Q: What does HSE06 on r2SCAN geometries give for a Ga atom (bonded to 5 O at 1.87 to 1.97 Å) in a-InGaZnO₄ at a low density of 5.24 g/cm³ (defect-free, quenched sample 1) (remark: such values missed their lab check; a learned potential made the glass)?
A: The C_Q(⁷¹Ga) is 10.3 MHz.

Q: What does r²SCAN give for a Ga atom (bonded to 4 O; 3.78 Å from the defect) at interstitial H (charge -1; as a hydroxyl; nearest metals Ga at 2.5 Å, Ga at 2.6 Å, Ga at 2.6 Å, Ga at 2.7 Å and Ga at 3.0 Å) in amorphous Ga2O3 (remark: such values missed their lab check; a learned potential made the glass; metals trap two of the electrons, and in HSE06 such forms are almost never as stable as charge +1)?
A: The C_Q(⁷¹Ga) is -10.2 MHz and the quadrupolar asymmetry is 0.28.

Task: estimate the LAK on r2SCAN geometries result for a Ga atom (bonded to 4 O; 3.60 Å from the defect) at an O vacancy (charge 0; the missing O was bonded to 3 Ga; nearest metals Ga at 1.4 Å, Ga at 1.5 Å, Ga at 2.3 Å, Ga at 2.7 Å and Ga at 3.4 Å) in amorphous In-Ga mixed oxide with a molar In-to-Ga ratio of 1:5 (remark: such values missed their lab check; a learned potential made the glass; includes a lasting rearrangement of the glass).
Answer: C_Q(⁷¹Ga) -15.2 MHz

Q: What does r²SCAN give for a Ga atom (bonded to 4 O; 3.64 Å from the defect) at interstitial H (charge -1; as a hydroxyl; nearest metals Ga at 2.3 Å, Zn at 2.3 Å, Zn at 2.4 Å, Zn at 2.6 Å and Zn at 2.7 Å) in amorphous Ga-Zn mixed oxide with a molar Ga-to-Zn ratio of 1:2 (remark: such values missed their lab check; a learned potential made the glass; metals trap two of the electrons, and in HSE06 such forms are almost never as stable as charge +1; includes a lasting rearrangement of the glass)?
A: The C_Q(⁷¹Ga) is -13.5 MHz and the quadrupolar asymmetry is 0.29.